Compound & Symmetry & System & Theory & Remark & Bond distance r_Ta–O (bond with the largest elongation, ε_tensile = 18.8%) [Å] & Bond distance r_Ta–O (bond with the largest elongation, ε_tensile = 19.1%) [Å] & Bond distance r_Ta–O (bond with the largest elongation, ε_tensile = 19.5%) [Å] & Bond distance r_Ta–O (bond with the largest elongation, ε_tensile = 21%) [Å] \\
\hline
lithium tantalum oxide LiTaO3 & R3c & LiNbO3 prototype, uniaxial deformation normal to the (0001) plane, zero transverse strain & DFT (r2SCAN) & past the first instability in r2SCAN & 2.396 & 2.403 & 2.412 & 2.450 \\